Computed values

Al(N(CH3)2)2I adsorbed on Al/Cu-terminated η2-CuAl(001) (axes b < c < a) | r2SCAN+rVV10//rev-vdW-DF2 (remark: the same calculation in rev-vdW-DF2 missed its lab check) | adsorbate binding energy (negative = attractive): -3.40 eV | E_form (ref. Al(s), CH4(g), NH3(g), HI(g), H2(g)): -0.66 eV
wurtzite GaN (P63mc), P on N's site next to interstitial Be, charge +1, spin 1/2, about Cs symmetry, nucleus: Be with 2 N at 1.73 Å, 1 P at 2.09 Å and 5 Ga at 2.23 to 2.42 Å, part of the defect and with the most spin | DFT-HSE06 (remark: this charge is never the stable one) | isotropic hyperfine coupling constant for ⁹Be: -74.6 MHz | axial component b of the beryllium-9 hyperfine tensor (A∥ = A_iso + 2b): -4.63 MHz | quadrupole interaction constant eQV_zz/h for ⁹Be: 0.47 MHz | quadrupolar asymmetry parameter ηQ: 0.10 | net unpaired spin inside the atomic Voronoi polyhedron: 0.351 electrons | net s-electron spin within the atom's projector augmented-wave sphere: 0.053 electrons
bixbyite In2O3(111) with a bridging hydroxyl coverage of 3.4 OH/nm², reaction O-H* + ZrCp(NMe2)3 → O-Zr(C5H5)(NMe2)2* + HNMe2 (first ligand exchange), 1.78 nm² surface cell | RPBE//r2SCAN+rVV10 (remark: r2SCAN+rVV10 missed its lab check on barriers; a barrierless path may exist) | forward reaction barrier from the adsorbed state: -0.01 eV | ETS relative to separated reactants: 1.32 eV | reverse activation energy from the adsorbed products: 0.29 eV
amorphous phase of As2Se3, reaction As-As + HCl → As-Cl + H-As of one molecule with one As-As bond, lowest obtained in a survey of bonds of the same type | PBE0-D3(BJ) on r2SCAN+rVV10 geometries (remark: the same calculation in r2SCAN+rVV10 missed its lab check on reaction energies; a learned potential made the glass) | energy change on reaction, starting from the free gas and the gas-free glass (negative when favoured): -0.21 eV
aqueous-phase reaction of OH⁻ and N(CH3)4⁺ with the silicon cluster model SiH(OH)2-SiH3 that breaks the Si–Si bond, associative mechanism, 3 additional explicit waters, preformed etchant complex at 1 mol/L | ωB97M-V/SMD//B3LYP-D4 (remark: this method missed its lab check; rough, as its top isn't a saddle) | gas-phase electronic energy term in the Gibbs free energy barrier ΔG‡ at 25 °C: 51.3 kJ mol⁻¹ | ΔΔG‡_solv (continuum model, 25 °C): -18.5 kJ mol⁻¹ | zero-point energy contribution to the Gibbs free energy of activation at 25 °C: 5.3 kJ mol⁻¹ | thermal correction to ΔH‡ at 25 °C (ZPE not included): -7.4 kJ mol⁻¹ | entropic component of the activation free energy (−TΔS, 25 °C): 17.7 kJ mol⁻¹
amorphous phase of Ta3N5, reaction Ta-N + HCl → Ta-Cl + H-N of one molecule with one Ta-N bond, one bond selected for low ETS, r = 1.89 Å, CN(attacked Ta) = 5 N, CN(leaving N) = 3 Ta, θ(Ta–N–Ta) = 93° and 172° relative to the bond | r2SCAN+rVV10 (remark: this method missed its lab check on reaction energies; a learned potential made the glass; other bonds change too; the search is unsure in glasses with a metal; the molecule splits at another bond first; the attacked bond doesn't fully break) | ΔG_rxn (25 °C, each gas at 1 bar): 0.73 eV | ΔG_rxn (400 °C, each gas at 1 bar): 1.35 eV | ΔG_rxn (900 °C, each gas at 1 bar): 2.15 eV
Ge(111), with one H on each top Ge atom, etch step (*Ge)GeH3 + HCl(g) → *GeH + GeH3Cl(g) (HCl breaking the last Ge-Ge back bond), 1.25 nm² cell | transition-state theory on r2SCAN+rVV10 (remark: this method missed its lab check on barriers) | log₁₀ of the barrier-crossing rate (s⁻¹ per free site) from the gas phase at 25 °C and 1 Torr: -21.0 | log₁₀ of the barrier-crossing rate (s⁻¹ per free site) from the gas phase at 250 °C and 1 Torr: -11.0 | log₁₀ of the barrier-crossing rate (s⁻¹ per free site) from the gas phase at 600 °C and 1 Torr: -5.6 | log10 of the rate constant in s⁻¹ for passage from the adsorbed state through the TS at 25 °C: -15.2
alpha-Al2O3 (R-3c, no. 167), C_O–Hf_Al pair, charge 0, C1 symmetry, local vibrational mode: the only one | DFT-r2SCAN (remark: its lab check passed, but had no case like this) | harmonic isotope shift ν(¹³C) − ν(¹²C) for substitution of the defect C atom: -27.7 1/cm
TiN(001)/a-HfO2/TiN(001) stack, Ti on Hf's site (2.1 Å into the amorphous HfO2 from the electrode's outer plane; nearest its centre are Ti at 0.0 Å, O at 1.9 Å and N at 2.0 Å) in a stack | PBEsol on r2SCAN geometries (remark: atoms' shifts narrowly missed their lab check; one small model of the interface; the stack has a lower, rebuilt form) | initial-state shift in the 1s binding energy of one oxygen atom caused by the defect centered 3.7 Å away: -0.02 eV
anatase TiO2 (I41/amd), Y on Ti's site next to interstitial H, charge 0, C1 but nearly Cs symmetry, local vibrational mode: the highest of 2, mainly a stretch of O-H | DFT-r2SCAN | anharmonic fundamental wavenumber without mode coupling: 3463 1/cm | anharmonic wavenumber of the first overtone: 6749 1/cm | anharmonic fundamental wavenumber with deuterium substituted for hydrogen: 2553 1/cm | hydrogen-to-deuterium ratio of anharmonic vibrational wavenumbers: 1.357 | relative anharmonic shift from the harmonic wavenumber: -4.7 %
Si diffusion along the Σ9 (114)[1-10] symmetric tilt grain boundary in bcc Mo | RPBE (remark: the same calculation in r2SCAN missed its lab check) | activation energy for diffusion along [1-10] (including any defect formation energy): 1.97 eV | activation energy for diffusion along [22-1] (including any defect formation energy): 3.68 eV
Ru(Me-amd)2(CO)2 adsorbed on Al-terminated RuAl(100) precovered with 2.5 CH3 per nm², 1.61 nm² cell, Me-amd: N,N'-dimethylacetamidinate | RPBE//rev-vdW-DF2 (remark: the same calculation in rev-vdW-DF2 missed its lab check on clean surfaces) | adsorbate binding energy (negative = attractive): -0.24 eV | change in adsorbate binding energy from the clean surface (positive = weakened, negative = strengthened): -0.17 eV
heavily S-doped InN (P6₃mc) at a doping level of 8.9×10²⁰ cm⁻³ (2.78% of N replaced), neutral dopants arranged periodically, fixed undoped r2SCAN cell, without spin-orbit interaction | TASK on r2SCAN geometries (remark: not checked against measurements) | folding-corrected band slope dE/dk at the Fermi surface relative to the undoped band's: 1 | band-unfolding weight on the Fermi surface: 98 % | S character of the band at the Fermi surface: 1.0 % | projected weight of the undoped band on the atom to be replaced, at the Fermi surface: 1.7 %
amorphous In-Ga-Zn oxide (In:Ga:Zn = 3:2:1), Ga atom (neighbours O at 1.81, 1.88 and 1.92 Å; H at 1.53 Å; nearest metal Zn at 2.75 Å; 1.53 Å from the defect) at an O vacancy with two H 2.1 and 4.1 Å away (charge +2; as one H on metal and a hydroxyl; the missing O was bonded to 1 In and 2 Ga; the metals nearest to the vacant site are Ga at 2.4 Å, In at 2.5 Å, Ga at 2.6 Å, In at 3.2 Å and In at 3.3 Å) | LAK on r2SCAN geometries (remark: such values missed their lab check; a learned potential made the glass) | ⁷¹Ga C_Q: -33.2 MHz | ηQ: 0.72
third transition state in the aqueous cleavage of the Si-Si bond of Si(OH)2-Si on an edge of a ten-atom cage cut from silicon and capped with H, as on a (100) face (a cluster model of silicon) by water (helped by H3PO4), 3 further explicit waters, etchant at 1 mol/L, associative path; at this point: H transfer | ωB97M-V/SMD//B3LYP-D4 | charge of the central Si in Knizia's intrinsic atomic orbital scheme: 1.57 e | leaving-silicon IAO charge: -0.30 e
O interstitial defect near the HfO2–GaN(0001) interface, 0.3 Å into the GaN from interface 1, the Ga face, (0001), of GaN against HfO2, bonded to 1 Ga + 1 N at charge 0, bonded to 1 Ga + 2 Hf at charge -2 | DFT-HSE06 (remark: one site in one model; the defect moves or rebonds away from this site; its depth differs with its charge; this method missed its lab check; includes rebonding) | configuration coordinate displacement ΔQ for the 0/-2 transition: 11.8 amu^½ Å
amorphous In-Ga oxide (In:Ga = 3:1), O atom (of those within 4 Å) whose 1s level changes most at an O vacancy holding one H (charge +1) | LAK ΔSCF on r2SCAN geometries (remark: not checked against measurements; a learned potential made the glass; without the cell's charged background, about 0.2 eV higher per unit of positive charge; some sites aren't minima in HSE06; some sites include a lasting rearrangement of the glass) | ΔEB(O 1s) relative to the O average in the defect-free film (mean of 24 sites): 0.20 eV | shift in O 1s core-electron binding energy (ΔCEBE) from the O average of the film without defects, minimum of 24 sites: -0.57 eV | O 1s binding energy minus its mean over O atoms in the defect-free film, highest of 24 sites: 0.87 eV | mean core-level binding-energy shift ΔEB of O 1s (4 sites bonded to 2 In and 1 Ga, zero at the O average of the defect-free film): 0.09 eV | avg. ΔBE(O 1s) (4 sites bonded to 3 In, vs. mean O BE of the defect-free film): -0.02 eV | mean core-level binding-energy shift ΔEB of O 1s (5 sites bonded to 3 In and 1 Ga, zero at the O average of the defect-free film): 0.35 eV
ordered Hf0.5Zr0.5O2 (Pc, no. 7), Ti_Hf–Y_Zr pair, polar orthorhombic phase, Hf and Zr in alternate (001) planes, charge 0, spin 1/2, about C1 symmetry, nucleus: Hf with 7 O at 2.09 to 2.25 Å, 2.11 Å from the atom with the most spin | DFT-HSE06 (remark: hardly checked against measurements for such a metal; a lower, rearranged state exists; the isotropic part lacks core polarization) | A_iso(¹⁷⁷Hf): -14.0 MHz | dipolar ¹⁷⁷Hf hyperfine coupling constant T (A∥ = a_iso + 2T): -0.39 MHz
ZrSiO4 (I41/amd), P on Si's site next to Y on Zr's site, charge +1, spin 1/2, about Cs symmetry, nucleus: Si with 4 O at 1.59 to 1.69 Å, 1.69 Å from the atom with the most spin | PBEsol on HSE06 geometries (remark: the isotropic part lacks core polarization) | ²⁹Si isotropic hyperfine coupling constant: 16.5 MHz | A_dip(²⁹Si) (A∥ = A_iso + 2A_dip): 0.36 MHz
a-GaZnO (Ga:Zn = 1:2), O atom (neighbours Ga at 1.78 Å (which has 3 O), Zn at 1.94 Å (4 O), Zn at 2.05 Å (4 O); 2.56 Å from the defect) at an O vacancy (charge +2; the missing O was bonded to 1 Ga and 2 Zn; nearest metals Zn at 2.1 Å, Zn at 2.1 Å, Ga at 2.5 Å, Zn at 2.9 Å and Zn at 3.3 Å), broadening width 1 eV, energies corrected to reproduce the experimental peak in ZnO | LAK with a full core hole on r2SCAN geometries (remark: such values missed their lab check; a learned potential made the glass; includes a lasting rearrangement of the glass) | onset energy of the oxygen K-edge NEXAFS spectrum at the 0.25 Mb level: 531.31 eV | O K-edge absorption centroid position in the 528–548 eV window: 538.38 eV | energy of the 1st of 3 peaks in the oxygen K-edge X-ray absorption spectrum: 532.8 eV | energy of the 2nd of 3 maxima in the oxygen K-edge X-ray absorption spectrum: 534.9 eV | O K-edge absorption peak energy (3rd of 3 peaks): 540.1 eV
β-Si3N4(0001) substrate with reactive-site densities of 6.0 NH2/nm² and 6.0 NH/nm², reaction N-H* + Mn(iPr-amd)2 → N-Mn(iPr-amd)* + HiPr-amd (first ligand exchange; iPr-amd = N,N'-diisopropylacetamidinato), 1.50 nm² surface cell | r2SCAN+rVV10 (remark: not checked against measurements) | ΔE_ads before reaction (negative if bound): -1.04 eV | overall reaction energy, from separated reactants to separated products: 0.22 eV | best-site reaction energy including product desorption, from separated reactants to separated products (best of the sites found): -0.08 eV | E(adsorbed products) − E(separated reactants), before desorption: -0.74 eV | E_des of the gaseous product: 0.96 eV
AlF3* on Al-terminated Ni2Al3(10-11) | rev-vdW-DF2 (remark: this method missed its lab check) | adsorbate binding energy (negative = attractive): -2.58 eV | formation energy, ΔE_form, using solid Al, HF gas and H2 gas as references: -6.30 eV
reaction Ta(NH2)Cp(CO)3* → TaCp(CO)3* + NH2* on N-terminated ε-TaN(10-11) | RPBE//rev-vdW-DF2 (remark: the top lies below the separated reactants or products) | reaction barrier measured from the adsorbed reactant: -0.02 eV
a-InGaO (In:Ga = 1:2), Ga atom (bonded to 5 O; 3.30 Å from the defect) at an O vacancy with one H 3.6 Å away (charge -1; as H on metal; the missing O was bonded to 1 In and 2 Ga; the metals nearest to the vacant site are In at 1.5 Å, Ga at 1.7 Å, In at 2.5 Å, Ga at 3.0 Å and Ga at 3.3 Å) | DFT-r2SCAN (remark: not checked against measurements; a learned potential made the glass; metals trap two of the electrons, and in HSE06 such forms are almost never as stable as charge +1; without the cell's charged background, about 0.2 eV higher per unit of positive charge; with the core hole its sign may differ) | ΔEB(Ga 1s, initial state) with respect to the pristine-film Ga average: 0.00 eV | initial-state Ga 1s core-level binding energy shift relative to the same atom in the defect-free structure: 0.16 eV
gas-phase protolysis SiH(N(CH3)2)3 + HCl → SiCl(N(CH3)2)3 + H2 | PW6B95-D3(BJ)//ωB97X-D3(BJ) | heat of reaction ΔH at 298 K: -109.3 kJ mol⁻¹
gas-phase reaction Si(OCH3)3(CH2CH2CH3) + Si(OH)(OSiH3)3 → Si(OH)(OCH3)2(CH2CH2CH3) + Si(OCH3)(OSiH3)3, second reactant: a molecular model of a lone silanol; surface modeled: silica | PBE0-D3(BJ)//ωB97X-D3(BJ) (remark: not checked against measurements) | heat of reaction ΔH at 298 K: -5.3 kJ mol⁻¹
(V_N + 2H) defect near the interface of Si2N2O with the Si(001) substrate, 0.2 Å from interface 1 on the Si side | TASK (remark: one site in one model; shallow levels aren't counted; the passivant doesn't stay bonded at the defect) | stable charge state at the Si VBM: 1 e | stable charge q with the Fermi energy at the bottom of the Si conduction band: -1 e
CH3 adsorbed on the mixed cobalt/silicon-terminated (100) face of CoSi already covered with 4.3 PF3 species per square nanometer, surface cell area 1.17 nm² | rev-vdW-DF2 | minimum bond length from adsorbed-species carbon to surface silicon: 1.92 Å | minimum bond length from adsorbed-species carbon to surface cobalt: 2.31 Å | minimum bond length from adsorbed-species hydrogen to surface cobalt: 1.79 Å | r_max(C–H), adsorbate-internal bonds: 1.16 Å
interstitial Fe impurity in hydrogenated silicon carbonitride dielectric (amorphous SiCN:H, [H] = 39 at.%), averaged over the lowest-energy site in each cell | DFT-r2SCAN (remark: not checked against measurements; the glass is a bond-switching model; charge or spin leaves the guest in some cells; an electronic state is unsure; inside a band) | (2+/3+) triple donor level above the valence band: -1.25 eV
amorphous Ga-Zn oxide (Ga:Zn = 1:5), O atom (bonded to 3 Zn; 2.81 Å from the defect) at an O vacancy holding two H (charge +2; as one H on metal and a hydroxyl; the missing O was bonded to 1 Ga and 3 Zn; nearest metals Ga at 1.8 Å, Zn at 1.9 Å, Zn at 2.5 Å, Ga at 3.2 Å and Zn at 3.2 Å) | DFT-r2SCAN (remark: not checked against measurements; a learned potential made the glass; without the cell's charged background, about 0.2 eV higher per unit of positive charge; with the core hole its sign may differ) | ΔEB(O 1s, initial state) with respect to the pristine-film O average: -0.13 eV | initial-state O 1s core-level binding energy shift relative to the same atom in the defect-free structure: 0.06 eV
a-In–Ga–Zn–O with cation ratio In:Ga:Zn = 3:1:1, Zn atom (bonded to 4 O at 1.87 to 2.06 Å), quenched, defect-free, sample ID 5 | r2SCAN with semicore states (remark: such values missed their lab check; a learned potential made the glass) | ⁶⁷Zn quadrupolar coupling constant C_Q: 31.2 MHz
second transition state in the aqueous cleavage of the Si-Si bond of SiH3-SiH3 (a cluster model of silicon) by OH⁻, 6 further explicit waters, etchant at 1 mol/L, associative path; at this point: Si-Si breaks | B3LYP-D4/C-PCM | length of the Si–Si bond to the leaving group: 2.980 Å | magnitude of the imaginary wavenumber: 57 1/cm